First-principles data

When Sc substituting for Hf in Hf2Ga2Al in P4/mbm (1 in 16) is calculated with PBEsol, the substitution energy is -0.48 eV.
When a sheet of YBiO2I2 in P4mm (1 layer) is calculated with BEEF-vdW (remark: doubtful), the ionization potential is 6.50 eV.
We ran HSE06 on a neutral vacancy on the Sc sublattice (site 1 of 4) in Sc<sub>4</sub>GaAl<sub>2</sub>N<sub>7</sub> in Cm, no. 8 (28-atom cell) (remark: doubtful: the moment doesn't fit the electron count, so bands are partly filled on this k-mesh) and found that its calculated widest gap near the Fermi level is 1.371 eV, its calculated gap between filled and empty levels is 0.000 eV, its net spin moment of the cell is 1.5 μB and its largest spin moment on one atom is 0.402 μB.
We ran HSE06 on La6Bi3SbTe2 in C2/m and found that its density of states within about 0.4 eV of the Fermi level is 0.311 states/eV per atom.